Calculated properties

crystal; symmetry; system; functional; remark; result
orthorhombic TiW3; Immm; H interstitial; r2SCAN meta-GGA; -; "binding energy of an extra hydrogen atom to the host lattice 0.09 eV; effective volume of one added hydrogen atom 2.1 Å^3; difference in total cell magnetic moment (with minus without one interstitial H atom) 0.00 μB"
trigonal Ba6ZnAl9; P3m1; H interstitial; r2SCAN meta-GGA; -; "binding energy of an extra hydrogen atom to the host lattice 0.40 eV; effective volume of one added hydrogen atom 2.8 Å^3; difference in total cell magnetic moment (with minus without one interstitial H atom) 0.00 μB"
NbGeSb; P4/nmm; interstitial H; r2SCAN meta-GGA; -; "binding energy of an extra hydrogen atom to the host lattice -1.20 eV; effective volume of one added hydrogen atom 4.2 Å^3; difference in total cell magnetic moment (with minus without one interstitial H atom) 0.00 μB"
tetragonal Ca5Pd2Ge; I4/mcm; H interstitial; r2SCAN meta-GGA; -; "binding energy of an extra hydrogen atom to the host lattice 1.02 eV; effective volume of one added hydrogen atom -4.2 Å^3; difference in total cell magnetic moment (with minus without one interstitial H atom) -1.85 μB"
trigonal In3SbTe2; P-3m1; H interstitial; r2SCAN meta-GGA; -; "binding energy of an extra hydrogen atom to the host lattice -0.75 eV; effective volume of one added hydrogen atom 10.9 Å^3; difference in total cell magnetic moment (with minus without one interstitial H atom) 0.00 μB"
cubic PrTi2Al20; Fd-3m; H interstitial; r2SCAN meta-GGA; 4f moments left out; "binding energy of an extra hydrogen atom to the host lattice -0.46 eV; effective volume of one added hydrogen atom 3.5 Å^3; difference in total cell magnetic moment (with minus without one interstitial H atom) 0.00 μB"
orthorhombic MgGaCrO4; Imma; H interstitial; r2SCAN meta-GGA; -; "binding energy of an extra hydrogen atom to the host lattice -2.40 eV; effective volume of one added hydrogen atom 6.4 Å^3; difference in total cell magnetic moment (with minus without one interstitial H atom) 1 μB"
tetragonal TiWCo6; P4/mmm; H interstitial; r2SCAN meta-GGA; -; "binding energy of an extra hydrogen atom to the host lattice 0.17 eV; effective volume of one added hydrogen atom 1.4 Å^3; difference in total cell magnetic moment (with minus without one interstitial H atom) -0.94 μB; drop in the cell's total magnetization with one H atom added 0.94 μB"
orthorhombic Sc4MgSb4Te; Immm; H interstitial; r²SCAN+rVV10; -; "binding energy of an extra hydrogen atom to the host lattice -0.82 eV; effective volume of one added hydrogen atom 1.8 Å^3; difference in total cell magnetic moment (with minus without one interstitial H atom) 0.00 μB"
chalcopyrite MgSiP2; I-42d; interstitial H; r2SCAN meta-GGA; may include the filling of a band; binding energy of an extra hydrogen atom to the host lattice -1.79 eV
hexagonal Sm3Sc2Pt3; P6_3/mcm; H interstitial; r2SCAN meta-GGA; 4f moments left out; "binding energy of an extra hydrogen atom to the host lattice 1.05 eV; effective volume of one added hydrogen atom -1.3 Å^3; difference in total cell magnetic moment (with minus without one interstitial H atom) 0.00 μB"
SmAlO3; Pnma; interstitial H; r2SCAN meta-GGA; 4f moments left out; "binding energy of an extra hydrogen atom to the host lattice -3.63 eV; effective volume of one added hydrogen atom 5.0 Å^3; difference in total cell magnetic moment (with minus without one interstitial H atom) 1 μB"
tetragonal Ca4LaPd3; I4/mcm; H interstitial; r2SCAN meta-GGA; in a cell of 16 atoms; "binding energy of an extra hydrogen atom to the host lattice 0.88 eV; effective volume of one added hydrogen atom -3.4 Å^3"
hexagonal ErNiAl; P-62m; H interstitial; r2SCAN meta-GGA; 4f moments left out; "binding energy of an extra hydrogen atom to the host lattice 0.68 eV; effective volume of one added hydrogen atom 3.0 Å^3; difference in total cell magnetic moment (with minus without one interstitial H atom) 0.00 μB"
MgCd2ZnTe4; I-4; interstitial H; r2SCAN meta-GGA; -; "binding energy of an extra hydrogen atom to the host lattice -1.82 eV; effective volume of one added hydrogen atom 16.7 Å^3; difference in total cell magnetic moment (with minus without one interstitial H atom) 1 μB"
orthorhombic Ca2NiPd2; Immm; H interstitial; r2SCAN meta-GGA; -; "binding energy of an extra hydrogen atom to the host lattice 0.23 eV; effective volume of one added hydrogen atom 3.8 Å^3; difference in total cell magnetic moment (with minus without one interstitial H atom) 0.00 μB"
monoclinic Ca5Pd2; C2/c; H interstitial; r2SCAN meta-GGA; -; "binding energy of an extra hydrogen atom to the host lattice 0.72 eV; effective volume of one added hydrogen atom -8.1 Å^3; difference in total cell magnetic moment (with minus without one interstitial H atom) 0.00 μB"
orthorhombic LaAg5In; Pnma; H interstitial; r2SCAN meta-GGA; -; "binding energy of an extra hydrogen atom to the host lattice -0.18 eV; effective volume of one added hydrogen atom 3.0 Å^3; difference in total cell magnetic moment (with minus without one interstitial H atom) 0.00 μB"
TaW4C5; P63/mmc; interstitial H; r2SCAN meta-GGA; -; "binding energy of an extra hydrogen atom to the host lattice -0.74 eV; effective volume of one added hydrogen atom 2.1 Å^3; difference in total cell magnetic moment (with minus without one interstitial H atom) 0.00 μB"
orthorhombic TaWCN; Pmm2; H interstitial; r2SCAN meta-GGA; -; "binding energy of an extra hydrogen atom to the host lattice -0.77 eV; effective volume of one added hydrogen atom 2.2 Å^3; difference in total cell magnetic moment (with minus without one interstitial H atom) 0.00 μB"
Fe3Si; Pm-3n; interstitial H; r2SCAN meta-GGA; in a cell of 16 atoms; "binding energy of an extra hydrogen atom to the host lattice -0.49 eV; effective volume of one added hydrogen atom 3.2 Å^3"
Fe2Ni3Al; P4/mmm; interstitial H; r2SCAN meta-GGA; -; "binding energy of an extra hydrogen atom to the host lattice -0.14 eV; effective volume of one added hydrogen atom 1.8 Å^3; difference in total cell magnetic moment (with minus without one interstitial H atom) -0.39 μB; drop in the cell's total magnetization with one H atom added 0.39 μB"
titanite-type CaSi2O5; -; H interstitial; r2SCAN meta-GGA; -; "binding energy of an extra hydrogen atom to the host lattice -2.54 eV; effective volume of one added hydrogen atom 14.9 Å^3; difference in total cell magnetic moment (with minus without one interstitial H atom) 1 μB"
MgWN2; P31; interstitial H; r2SCAN meta-GGA; may include the filling of a band; binding energy of an extra hydrogen atom to the host lattice -2.09 eV